| crystal | space group | case | functional | remark | formation energy per atom [eV per atom] | expt. |
|---|---|---|---|---|---|---|
| ScAlO3 (scandium orthoaluminate) | C2/m | - | MACE-MPA-0 (machine-learned potential) | - | -3.3 | - |
| KAgF3 | I4/mcm | - | SevenNet-0 (machine-learned potential) | - | -1.8 | - |
| BaHf2O6Sr | P4/mmm | - | LDA | doubtful: it includes the strain energy of another functional's geometry | -3.7 | - |
| MgZn4O5 | P3m1 | P3m1 order with 10% unlike pairs | r2SCAN | - | -1.9 | - |
| Si11Sn | Cm | - | PET-OMat-S (machine-learned potential) | - | 0.0 | - |
| O6Pb2SnTi | Pmm2 | - | PBE | - | -1.8 | - |
| Se8SnTaTi2 | P2/m | - | SCAN | doubtful: it includes the strain energy of another functional's geometry | -0.9 | - |
| Al3As4Ga3Sb2 | Cm | - | PET-OMAD-S+D3(BJ) (machine-learned potential) | - | -0.2 | - |
| GeTi | P4/nmm | - | r2SCAN | doubtful: it includes the strain energy of another functional's geometry | -0.4 | - |
| Y5InN6 | C2/m | - | PW91 | doubtful: it includes the strain energy of another functional's geometry | -1.4 | - |
| CoFe2Ni2 | R3m | - | AM05 | doubtful: it includes the strain energy of another functional's geometry | 0.0 | - |
| SSe3W2 | P3m1 | - | PBE+D3(BJ) | - | -0.7 | - |
| Ge6Mn20Nd3 | Fm-3m | - | PBE | - | 0.2 | - |
| AlFeO5Sr2 | Ima2 | - | PBE+U | - | -2.9 | - |
| ZrTa3Si4 | Pmm2 | - | r2SCAN | doubtful: it includes the strain energy of another functional's geometry | -0.3 | - |
| VPtS4 | P2/m | - | rSCAN | doubtful: it includes the strain energy of another functional's geometry | -0.6 | - |
| Ca3ScCoO6 | R-3c | - | PBE+U | - | -3.0 | - |
| LaAlO3 | R3m | - | r2SCAN | - | -3.3 | LaAlO3 (perovskite, R-3c): formation enthalpy -1801.6 kJ/mol (298 K) |
| C3Ge3Si4Sn2 | P3m1 | - | PET-OMat-S (machine-learned potential) | doubtful: it includes the strain energy of another functional's geometry | 0.4 | - |
| CO2 (carbon dioxide) | Fm-3m | - | LDA | - | 2.0 | - |
| Al2AsGa4N8Y | I-4m2 | - | PBE | - | -0.5 | - |
| HfMnPb2Si2 | C2/m | - | optB88-vdW | doubtful: it includes the strain energy of another functional's geometry | 0.3 | - |
| AsIn3P2 | P3m1 | - | SevenNet-l3i5 (machine-learned potential) | - | -0.2 | - |
| CoLuSeTe | P3m1 | - | PBEsol | - | -0.7 | - |
| AuZr2 | I4/mmm | - | SevenNet-0 (machine-learned potential) | - | -0.4 | - |
| AlB5N4P2 | P3m1 | - | PBE+D3 | doubtful: it includes the strain energy of another functional's geometry | -0.2 | - |
| Ge2MgN4Sn | Cm | - | PET-MAD-S 1.6 (machine-learned potential) | - | -0.2 | - |
| CaPbP | P-6m2 | - | PBEsol | - | -0.4 | - |
| Ca2AuAg | Fm-3m | - | PBE | - | -0.5 | - |
| NbP2Ta | P-6m2 | - | LDA+SOC | doubtful: it includes the strain energy of another functional's geometry | -0.6 | - |
| NbPS5 | Pm | - | WC | doubtful: it includes the strain energy of another functional's geometry | -0.4 | - |
| C4Ge4PbSi7 | P3m1 | - | r2SCAN | doubtful: it includes the strain energy of another functional's geometry | 0.3 | - |